First-principles data

At the r²SCAN level, Ca7MgMn15BeP16 (space group P1) shows a K_0 of 66 GPa.

According to the study of a defect in HSE06 (with r2SCAN+rVV10's lattice and size correction), the point defect H_i in Zn3BeTe4 (space group No. 121) has a HSE06 donor ionization energy of 1.78 eV, a HSE06 acceptor ionisation energy of the defect, measured from the top of the valence band of 0.98 eV, a deepest defect energy level above the VBM or below the CBM, whichever is closer (DFT-HSE06) of 0.98 eV and a HSE06 ΔE_form(H_i, q = +1) at the top of the valence band with the chemical potential taken from H2 gas of 1.29 eV.

According to HSE06, CuSiAsS (space group No. 160) has a computed electronic band gap of 1.03 eV.

At the r²SCAN level, Cu3NiTe8 (space group No. 148) shows a K_0 of 56 GPa.